Simulation summary

compound	symmetry	system	theory	remark	defect formation energy E^f for a mid-gap Fermi level [eV]	favoured charge state with the Fermi energy at the middle of the band gap [e]
trigonal Te	P3121	interstitial Mn, with the pure elements as reservoirs	rev-vdW-DF2 with HSE06 band edges	an unsure finite-size correction; a lower state may be missing; not checked against measurements	0.68	1
ZrSiO4	I41/amd	Ti_Si, chemical potentials referenced to the elemental phases	r2SCAN with HSE06 band edges	not checked against measurements	0.14	0.00
InAl3As4	P-43m	Gd on Al's site, an ordered alloy, with the pure elements as reservoirs	r2SCAN with HSE06 band edges	the guest's 4f shell is frozen; not checked against measurements	-0.40	0.00
wurtzite CdS	-	Pd_Cd, chemical potentials referenced to the elemental phases	rev-vdW-DF2 with HSE06 band edges	not checked against measurements	2.43	0.00